HSE06-D3(BJ) on r²SCAN+rVV10 geometries run on a bilayer of GaSe-type Ga2SeTe (Te-Ga-Ga-Se from the bottom) on GaSe-type Ga2SeTe (Se-Ga-Ga-Te from the bottom) midway between AbbA BccB and AbbA CaaC stacking, sites lettered from the bottom, anions in capitals (remark: not checked against measurements; sensitive to the layer spacing, which this method didn't relax) finished: stacking energy relative to AbbA BccB = 28.68 meV per unit cell
LDA run on bilayer of GaSe-type Ga2SSe (S-Ga-Ga-Se from the bottom) midway between AbbA BccB and AbbA CaaC stacking, stacking notation starts at the bottom, capitals mark anions (remark: not checked against measurements) finished: stacking energy relative to AbbA BccB = 15.62 meV per unit cell, spacing of the atomic planes bounding the van der Waals gap = 3.193 Å, electrostatic potential step Δφ across the slab (vacuum above minus below) = 420.6 mV
HSE06-D3(BJ) on r²SCAN+rVV10 geometries run on a parallel bilayer of GaS in AbbA AbbA stacking, at -4% biaxial strain, sites lettered from the bottom, anions in capitals (remark: not checked against measurements; sensitive to the layer spacing, which this method didn't relax) finished: stacking energy relative to AbbA BccB = 80.15 meV per unit cell
r²SCAN+rVV10 run on parallel bilayer of GaSe-type AlS with its upper layer shifted 1/6 of the cell's long diagonal from AbbA AbbA stacking, sites lettered from the bottom, anions in capitals, AbbA BccB is at 1/3 (remark: not checked against measurements) finished: stacking energy relative to AbbA BccB = 34.21 meV per unit cell, spacing of the atomic planes bounding the van der Waals gap = 3.578 Å, electrostatic potential step Δφ across the slab (vacuum above minus below) = 2.5 mV
LDA run on a bilayer of GaSe-type In2SSe (S-In-In-Se from the bottom) midway between AbbA BccB and AbbA CaaC stacking, sites lettered from the bottom, anions in capitals (remark: not checked against measurements) finished: stacking energy relative to AbbA BccB = 21.87 meV per unit cell, spacing of the atomic planes bounding the van der Waals gap = 2.999 Å, electrostatic potential step Δφ across the slab (vacuum above minus below) = 355.9 mV
optB86b-vdW run on bilayer of GaSe-type GaInS2 (S-Ga-In-S from the bottom) on GaSe in AbbA CaaC stacking, sites labeled bottom to top, uppercase for anions and lowercase for cations, strained to the same lattice parameter (remark: not checked against measurements; sensitive to the choice of valence shells) finished: stacking energy relative to AbbA BccB = 1.71 meV per unit cell, spacing of the atomic planes bounding the van der Waals gap = 3.151 Å
HSE06-D3(BJ) on r²SCAN+rVV10 geometries run on a bilayer of GaSe-type In2SeTe (Se-In-In-Te from the bottom) on GaSe-type In2SeTe (Te-In-In-Se from the bottom) in AbbA AbbA stacking, sites lettered from the bottom, anions in capitals (remark: not checked against measurements; sensitive to the layer spacing, which this method didn't relax) finished: stacking energy relative to AbbA BccB = 164.06 meV per unit cell